| Compound | Symmetry | Case | Method | Remark | Work function φ [eV] |
|---|---|---|---|---|---|
| Zr2GaN | R3m | (11-20) surface, 9.7 Å film | PBEsol | - | 3.04 |
| LaIrZn | - | (11-20) film, about 11 Å thick | HSE06 | doubtful: this k-mesh is coarse for a metal | 3.31 |